First-principles data

Within r2SCAN+SOC, the HgTl(110) surface in Pm-3m, #221 (10.6 Å film) is found to have a specific surface energy of 0.28 J/m2.
Within DFT (PBEsol), the AgSO$_{4}$(100) surface in I-4, #82 (8.8 Å film) is found to have a specific surface energy of 0.13 J/m2.
Within r2SCAN+D3(BJ)-ATM, the MgBe$_{2}$N$_{2}$(10-11) surface in P-3m1, #164 (6.8 Å film) is found to have a specific surface energy of 1.45 J/m2.
the ordered Sc$_{0.5}$In$_{0.5}$N(010) surface in Pmc2$_{1}$, #26 (12.2 Å film) was studied in HISS (remark: doubtful: it includes the strain energy of another functional's geometry), where its specific surface energy equals 1.50 J/m2.
the La$_{4}$In$_{2}$O(100) surface in I4/mmm, #139 (9.8 Å film) was studied in MACE-MPA-0 (machine-learned potential), where its specific surface energy equals 0.66 J/m2.
Within PET-OMat-S (machine-learned potential), the CaCoSi(100) surface in P4/nmm, #129 (5.8 Å film) is found to have a specific surface energy of 1.05 J/m2.
The (001) surface of GdNi4As2 in P42/mnm (9.3 Å film) was studied in HSE12s (remark: doubtful: it includes the strain energy of another functional's geometry), where its specific surface energy equals 1.28 J/m2.
Within PET-OMat-S (machine-learned potential), the delafossite PdCoO$_{2}$(11-20) surface (8.4 Å film) is found to have a specific surface energy of 1.24 J/m2.
Within MS0, the (010) surface of Cu2HgSiS3Se in Cm (15.5 Å film) (remark: doubtful: it includes the strain energy of another functional's geometry) is found to have a specific surface energy of 0.38 J/m2.
The (110) surface of Ni3Fe in P4/mmm (3.5 Å film) was studied in HSE12s (remark: doubtful: it includes the strain energy of another functional's geometry), where its specific surface energy equals 1.02 J/m2.
The (111) surface of Ti6In2N in Fm-3m (19.1 Å film) was studied in DFT (PBEsol), where its specific surface energy equals 1.87 J/m2.
The (11-20) surface of CsCrVCl6 in P312 (12.4 Å film) was studied in HSE06 hybrid DFT, where its specific surface energy equals 0.23 J/m2.
Within DFT-LDA, the (11-20) surface of kotulskite (PdTe) in P63/mmc (10.4 Å film) (remark: doubtful: it includes the strain energy of another functional's geometry) is found to have a specific surface energy of 0.76 J/m2.
the YB$_{4}$(101) surface in P4/mbm, #127 (5.2 Å film) was studied in TM (remark: doubtful: it includes the strain energy of another functional's geometry), where its specific surface energy equals 2.60 J/m2.
Within r2SCAN meta-GGA, the V$_{5}$Sn(100) surface in Cmmm, #65 (4.3 Å film) is found to have a specific surface energy of 2.13 J/m2.
Within r2SCAN meta-GGA, the Fe$_{3}$Pt(0001) surface in R-3m, #166 (3.4 Å film) (remark: doubtful: it includes the strain energy of another functional's geometry) is found to have a specific surface energy of 2.12 J/m2.
The (11-20) surface of TlMnVCl6 in P312 (6.3 Å film) was studied in r2SCAN meta-GGA (remark: doubtful: the reference from which the result counts may be unsound), where its specific surface energy equals 0.13 J/m2.
Within DFT (PBEsol), the CsAlSe$_{2}$(001) surface in C2/c, #15 (11.1 Å film) is found to have a specific surface energy of 0.47 J/m2.
Within r2SCAN meta-GGA, the (010) surface of Ti4CuSi4 in C2/m (7.2 Å film) is found to have a specific surface energy of 2.52 J/m2.
the B1 SrS(001) surface (12.0 Å film) was studied in AM05 (remark: doubtful: it includes the strain energy of another functional's geometry), where its specific surface energy equals 0.43 J/m2.
Within DFT (PBEsol), the CaRuB(101) surface in P4/nmm, #129 (10.6 Å film) is found to have a specific surface energy of 1.31 J/m2.
the Ag$_{3}$ZnIn$_{8}$(111) surface in Pm-3m, #221 (3.8 Å film) was studied in r2SCAN+D4, where its specific surface energy equals 0.63 J/m2.
Within HSE06 hybrid DFT, the Si$_{5}$CGe$_{4}$(010) surface in Cm, #8 (7.5 Å film) (remark: doubtful: it includes the strain energy of another functional's geometry) is found to have a specific surface energy of 1.22 J/m2.
Within r2SCAN+SOC, the (11-20) surface of CdZn2STe2 in P3m1 (4.2 Å film) (remark: doubtful: it includes the strain energy of another functional's geometry) is found to have a specific surface energy of 0.28 J/m2.